DFT results

With DFT-r2SCAN, we obtain for an O atom (bonded to 2 In and 1 Ga; to 1 In, 1 Ga and 1 Zn without the defect; 2.42 Å from the defect) at an O vacancy (charge +2; the missing O was bonded to 3 In; nearest metals In at 2.2 Å, In at 2.4 Å, In at 2.7 Å, Ga at 2.8 Å and Zn at 3.3 Å) in amorphous indium gallium zinc oxide with an atomic ratio of In:Ga:Zn = 2:3:1 (remark: not checked against measurements; a learned potential made the glass; without the cell's charged background, about 0.2 eV higher per unit of positive charge; with the core hole its sign may differ) an initial-state O 1s binding-energy shift (relative to its element's mean in the defect-free film) of -0.01 eV and an initial-state O 1s binding-energy shift (relative to the same atom without the defect) of 0.13 eV.